Calculated properties

When MoAg2Co (Cmcm) is calculated with DFT-PBEsol, the reflectance at 589 nm is 59.32 %, the refractive index at 589 nm is 3.517, the extinction coefficient at 589 nm is 3.766, the refractive index at 193 nm is 1.147 and the extinction coefficient at 193 nm is 1.906. We ran DFT-PBEsol on GeSiO4 (Fdd2) (-1.5% uniaxial strain along [001]) and found that its hole mass (harmonic mean over directions) is 3.536 m_e, its energy relative to the unstrained cell is 0.694 meV/atom and its uniaxial stress, positive in tension is -0.934 GPa. We ran DFT-PBEsol on Pt2In3 (P-3m1) (-4.5% uniaxial strain along [0001]) and found that its volume is 19.5 Å³/atom. When SrSnSb2O8 (C2/m) is calculated with DFT-PBEsol, the volume is 14.9 Å³/atom.